Computed values

- hexagonal LiCaP (P-62m), +2% biaxial strain parallel to (0001): GGA-PBEsol lowest ω_opt(Γ) (< 0 if imaginary) 144.3 1/cm
- TaWTe4 (P-6m2): rVV10 lowest ω_opt(Γ) (< 0 if imaginary) 19.84 1/cm
- hexagonal CaCdMg10 (P6/mmm): PET-OMAD-S (machine-learned potential) lowest ω_opt(Γ) (< 0 if imaginary) -100.1 1/cm
- CdSiSeTe2 (R3m): DFT-LDA lowest ω_opt(Γ) (< 0 if imaginary) 46.43 1/cm